| compound | symmetry | case | theory | remark | result |
|---|---|---|---|---|---|
| monoclinic HfO2 | P21/c | Si-Sc pair (Si_{Hf}–Sc_{Hf}), charge -1 | r2SCAN | such values missed their lab check | O 1s binding energy shift relative to defect-free bulk in the initial-state approximation (single atom 3.0 Å from the defect centre) 0.06 eV; O 1s binding energy shift relative to defect-free bulk in the initial-state approximation (single atom 3.1 Å from the defect centre) -0.69 eV; O 1s binding energy shift relative to defect-free bulk in the initial-state approximation (single atom 3.3 Å from the defect centre) -0.33 eV; O 1s binding energy shift relative to defect-free bulk in the initial-state approximation (single atom 3.6 Å from the defect centre) -0.93 eV; O 1s binding energy shift relative to defect-free bulk in the initial-state approximation (single atom 3.7 Å from the defect centre) -0.36 eV; O 1s binding energy shift relative to defect-free bulk in the initial-state approximation (single atom 3.9 Å from the defect centre) -0.13 eV |
| MgO | - | Li-B pair (Li_{Mg}–B_{Mg}), charge 0 | r2SCAN | such values missed their lab check | initial-state O 1s core-level shift (CLS) in binding energy vs. pristine bulk, mean over 2 atoms 1.4 Å from the defect centre 1.50 eV; O 1s binding energy shift relative to defect-free bulk in the initial-state approximation (single atom 2.2 Å from the defect centre) -0.23 eV; O 1s binding energy shift relative to defect-free bulk in the initial-state approximation (single atom 2.4 Å from the defect centre) 1.67 eV; O 1s binding energy shift relative to defect-free bulk in the initial-state approximation (single atom 2.6 Å from the defect centre) -0.36 eV; initial-state O 1s core-level shift (CLS) in binding energy vs. pristine bulk, mean over 2 atoms 2.9 Å from the defect centre -0.22 eV; O 1s binding energy shift relative to defect-free bulk in the initial-state approximation (single atom 3.2 Å from the defect centre) -0.80 eV |
| monoclinic ZrO2 | P21/c | Cl on O's site next to Sc on Zr's site, charge 0, on the O site with 3 Zr at 2.05 to 2.16 Å | r2SCAN | such values missed their lab check | O 1s binding energy shift relative to defect-free bulk in the initial-state approximation (single atom 2.2 Å from the defect centre) -0.27 eV; initial-state ΔEB(O 1s) w.r.t. perfect crystal (avg. of 2 atoms at r = 2.3 Å from defect center, lower-valued of 2 site types at this r) -0.27 eV; initial-state O 1s core-level binding energy shift relative to the pristine crystal for an atom 2.3 Å from the defect center (higher value of 2 inequivalent site types at that distance) -0.14 eV; O 1s binding energy shift relative to defect-free bulk in the initial-state approximation (single atom 2.9 Å from the defect centre) -0.12 eV; O 1s binding energy shift relative to defect-free bulk in the initial-state approximation (single atom 3.2 Å from the defect centre) 0.10 eV; O 1s binding energy shift relative to defect-free bulk in the initial-state approximation (single atom 3.4 Å from the defect centre) 0.07 eV |
| rutile TiO2 | - | F-Al pair (F_{O}–Al_{Ti}), charge 0 | r2SCAN | such values missed their lab check | initial-state O 1s core-level shift (CLS) in binding energy vs. pristine bulk, mean over 2 atoms 3.7 Å from the defect centre -0.01 eV; O 1s binding energy shift relative to defect-free bulk in the initial-state approximation (single atom 4.2 Å from the defect centre) 0.25 eV; O 1s binding energy shift relative to defect-free bulk in the initial-state approximation (single atom 4.7 Å from the defect centre) 0.18 eV |
| alpha-quartz GeO2 | P3121 | vacancy of Ge next to interstitial H, charge -3 | r2SCAN | such values missed their lab check; an unsure alignment | oxygen 1s initial-state core-level shift (CLS) in binding energy with respect to the pristine crystal, for the one atom with the highest value among 3 inequivalent types 4.8 Å from the center of the defect -1.79 eV |
| hexagonal La2O3 | P-3m1 | Hf on La's site next to a vacancy of O, charge +1, on the O site with 6 La at 2.73 Å | r2SCAN | such values missed their lab check | O 1s binding energy shift relative to defect-free bulk in the initial-state approximation (single atom 2.1 Å from the defect centre) 0.38 eV; O 1s binding energy shift relative to defect-free bulk in the initial-state approximation (single atom 2.2 Å from the defect centre) 0.43 eV; O 1s binding energy shift relative to defect-free bulk in the initial-state approximation (single atom 2.5 Å from the defect centre) 0.25 eV; O 1s binding energy shift relative to defect-free bulk in the initial-state approximation (single atom 3.2 Å from the defect centre) 0.30 eV; O 1s binding energy shift relative to defect-free bulk in the initial-state approximation (single atom 3.3 Å from the defect centre) 0.01 eV; initial-state O 1s BE shift vs. pristine bulk (one atom at 3.4 Å from the defect center, lower-valued of 2 distinct environments there) -0.04 eV |
| α-Al2O3 | R-3c | Ge on Al's site next to Ge on Al's site, charge 0 | r2SCAN | such values missed their lab check | initial-state O 1s core-level shift (CLS) in binding energy vs. pristine bulk, mean over 3 atoms 1.6 Å from the defect centre 0.17 eV; initial-state O 1s core-level shift (CLS) in binding energy vs. pristine bulk, mean over 3 atoms 2.8 Å from the defect centre -0.46 eV; initial-state O 1s core-level shift (CLS) in binding energy vs. pristine bulk, mean over 3 atoms 2.9 Å from the defect centre 0.55 eV; initial-state O 1s core-level shift (CLS) in binding energy vs. pristine bulk, mean over 2 atoms 4.6 Å from the defect centre -0.30 eV |
| ordered Hf0.5Zr0.5O2 | Pc | H-Ti pair (H_{i}–Ti_{Hf}), polar orthorhombic phase, Hf and Zr in alternate (001) planes, charge +1 | r2SCAN | such values missed their lab check | O 1s binding energy shift relative to defect-free bulk in the initial-state approximation (single atom 1.2 Å from the defect centre) 1.72 eV; O 1s binding energy shift relative to defect-free bulk in the initial-state approximation (single atom 1.7 Å from the defect centre) 0.28 eV; O 1s binding energy shift relative to defect-free bulk in the initial-state approximation (single atom 1.9 Å from the defect centre) 0.24 eV; initial-state O 1s BE shift vs. pristine bulk (one atom at 2.7 Å from the defect center, lower-valued of 2 distinct environments there) 0.14 eV; initial-state O 1s core-level binding energy shift relative to the pristine crystal for an atom 2.7 Å from the defect center (higher value of 2 inequivalent site types at that distance) 0.35 eV; O 1s binding energy shift relative to defect-free bulk in the initial-state approximation (single atom 2.8 Å from the defect centre) 0.42 eV |
| hafnon (HfSiO4) | - | P-on-Si substitution, charge -1 | r2SCAN | such values missed their lab check | initial-state ΔEB(O 1s) w.r.t. perfect crystal (avg. of 2 atoms at r = 1.5 Å from defect center, lower-valued of 2 site types at this r) 0.22 eV; initial-state O 1s core-level binding energy shift relative to the pristine crystal for an atom 1.5 Å from the defect center (higher value of 2 inequivalent site types at that distance) 0.38 eV; O 1s binding energy shift relative to defect-free bulk in the initial-state approximation (single atom 2.3 Å from the defect centre) -2.09 eV; O 1s binding energy shift relative to defect-free bulk in the initial-state approximation (single atom 3.0 Å from the defect centre) -0.41 eV; initial-state O 1s core-level shift (CLS) in binding energy vs. pristine bulk, mean over 2 atoms 3.2 Å from the defect centre -0.50 eV; O 1s binding energy shift relative to defect-free bulk in the initial-state approximation (single atom 3.4 Å from the defect centre) -0.18 eV |